DFT results

(1 0 1)-oriented Ta₂Bi₄O₁₁ surface [P-1, triclinic] / r²SCAN / γ_surf 0.52 J/m2